Q: What does r2SCAN on r2SCAN+rVV10 geometries give for a surface Hf atom (bonded to 4 F and 4 O; 2.3 Å below the adsorbate-free surface's top heavy atom) beside intact adsorbed MeOH on monoclinic HfO2(-111) fluorinated to 18.3 F atoms/nm² (coverage 0.76 per nm²) (remark: the surface is metastable, as it has a lower form; a bond of the surface opens)?
A: The Bader charge on Hf in the ground state is 2.74 e and the net Bader charge of the core-ionized hafnium atom, core-hole charge included is 2.93 e.